Calculated properties

Compound & Symmetry & System & Method & Remark & CBM effective mass [mₑ] \\
\hline
Mg2GeTiO6 & Cc & on the lattice of Mg2GeSiO6 & DFT (PBE) & - & 0.55 \\
B₆N₅P & Cm & biaxial ε_∥ = +1%, (010) plane & DFT (PBEsol) & - & 0.44 \\
Li8SnO6 & P63cm & - & DFT-LDA & - & 0.61 \\
Ag2PbGeO4 & Ama2 & - & DFT (PBEsol) & - & 1.03 \\
Nb₂MgBa₃O₉ & P-3m1 & under 10 GPa pressure & r2SCAN meta-GGA & - & 0.74 \\
NaNbS2 & P63/mmc & - & r2SCAN meta-GGA & - & 0.61 \\
CaCO₃ & Pnma & - & PBE+D3 & - & 1.32 \\
ordered Ga₀.₆Al₀.₄As & R3m & - & r2SCAN+D4 & - & 0.09 \\
ordered Sc₀.₇₅In₀.₂₅N & Cmmm & -1% uniaxial strain parallel to [001] & DFT-LDA & - & 0.28 \\
ordered Rb₀.₅K₀.₅CdF₃ & P4/mmm & constrained to the RbKHg₂F₆ lattice & DFT (PBEsol) & - & 0.43 \\
TiSi₂O₆ & C222 & biaxial ε_∥ = +0.75%, (001) plane & DFT (PBE) & doubtful & 3.20 \\
WS₂ & - & sheet, +1% in-plane biaxial strain & DFT (PBE) & - & 0.29 \\